DFT results

Formula & Case & Theory & Remark & Result \\
\hline
Mo self-diffusion along the coincidence interface of Mo(110) with N-terminated WC-type TaN(0001) & matched at 15:14 surface cells, rotated by 0.4°, TaN strained by 1.4% and -0.7% & r2SCAN meta-GGA & this method missed its lab check; an idealized interface & migration barrier of the Mo vacancy (along [-111]) 2.34 eV; migration barrier of the Mo vacancy (along [1-12]) 1.50 eV \\
Mo self-diffusion along the Σ3 (112)[1-10] symmetric tilt grain boundary in bcc Mo & - & r2SCAN meta-GGA & this method missed its lab check & migration barrier of the Mo vacancy (along [1-10]) 1.36 eV; migration barrier of the Mo vacancy (along [11-1]) 1.11 eV; migration barrier of the Mo self-interstitial (along [11-1]) 0.00 eV \\